Calculated properties

compound, symmetry, system, theory, remark, result
Mg6S5Se (010) surface, "C2/m, no. 12", 11.1 Å thick, SCAN+rVV10, -, surface energy 1.2 J/m2
La2Au4AgGe3, "P-4m2, no. 115", "neutral V_Ge (5-fold site), 30 atoms per supercell", r²SCAN, doubtful: a reported test of magnetic order or of stability may not show what is said of it, mean outward shift of the defect site's first shell of neighbours -0.452 Å; largest shift of a host atom 1.752 Å
MgZn5S5Se, "P3m1, no. 156", "Bi_Se, 1/4 substitution", DFT-LDA, "doubtful: the moment doesn't fit the electron count, so bands are partly filled on this k-mesh", net spin moment of the cell 0.556 μB; largest spin moment on one atom 0.212 μB
NbTi2SiC4 (11-20) surface, "P3m1, no. 156", 6.5 Å thick, rMS-RPBEl, -, work function 3.2 eV